Crystal; Symmetry; Case; Theory; Result; experiment
CdMgK2As2; P-4m2; -; GW (G₀W₀@r²SCAN); calculated smallest direct gap 1.408 eV; -
SiSe2; Ibam; under 6 GPa pressure; r²SCAN+rVV10; calculated smallest direct gap 1.970 eV; -
Li3Ti3Ir3SnSi2; Imm2; +2.25% biaxial strain in the (100) plane; DSH; calculated smallest direct gap 1.733 eV; -
Ge; P4_32_12; +3% (001) biaxial strain, out-of-plane dimension fixed; N12-SX; calculated smallest direct gap 0.640 eV; -
MgTiIrAl; F-43m; +2.4% biaxial strain in the (001) plane, other dimensions held; r²SCAN0; calculated smallest direct gap 2.557 eV; -
ScGa2AlN4; Amm2; +1.5% uniaxial strain along [100], other dimensions held; mBEEF; calculated smallest direct gap 3.089 eV; -
Sb2S2Te; R-3m; under biaxial strain of -0.75% in the (0001) plane; TASK; calculated smallest direct gap 1.375 eV; -
Janus SnSSe; P3m1; ε_[11-20] = +1%, uniaxial; DD-r²SCANH; calculated smallest direct gap 2.331 eV; -
RhVGe; F-43m; -; optB86b-vdW; calculated smallest direct gap 0.855 eV; -
Al5AsSb4; R3m; ε_[1-100] = +1%, uniaxial; HSE06; "calculated smallest direct gap 1.049 eV; strain-induced change in total energy 0.781 meV atom⁻¹; stress along the uniaxial loading direction (positive for tension) 0.896 GPa"; -
Rb2Ag2SeTe; P-6m2; -; HSE06; calculated smallest direct gap 0.711 eV; -
CdBa2B2O6; C2/m; ε_[010] = +1%, uniaxial; r²SCAN+rVV10; calculated smallest direct gap 4.023 eV; -
Ag3SO4F; P-43m; at 4 GPa; mBJ; calculated smallest direct gap 3.636 eV; -
SrO2; C2/c; under 7.5 GPa pressure; HSE06; calculated smallest direct gap 4.564 eV; -
CsAgCl2; P4/nmm; -; rev-vdW-DF2; calculated smallest direct gap 2.500 eV; -
GeGaAsS; P3m1; -; TM; calculated smallest direct gap 0.988 eV; -
Bi4Mg5Sr; P-3m1; -; HSE06; calculated smallest direct gap 0.629 eV; -
MgPb2I6; C2/m; -; v2-sregTM; calculated smallest direct gap 2.892 eV; -
C40 CrSi2; P6_222; -; revM11; calculated smallest direct gap 6.305 eV; smallest direct gap 0.67 eV (optical absorption)
Al2Se2Te; I4_1md; ε_[100] = -4.5%, uniaxial; PBE0; calculated smallest direct gap 3.834 eV; -
CuBC4N4; P-43m; -; HSEsol; calculated smallest direct gap 5.029 eV; -
NaLiSrSiO4; I-4; -; evGW0@r²SCAN; calculated smallest direct gap 7.958 eV; -
K2S; Fm-3m; -; HSE06; calculated smallest direct gap 3.453 eV; -
CdI2-type SiS2; P-3m1; +2.4% shear deformation between [11-20] and [0001]; DD-r²SCANH; calculated smallest direct gap 3.136 eV; -